Simulation summary

At the SevenNet-l3i5 (machine-learned potential) level, tetragonal TaWC2 [P4/mmm] (+1.2% equibiaxial strain in (001)) shows a lowest optical phonon at the zone centre (negative if imaginary) of -95.83 cm⁻¹.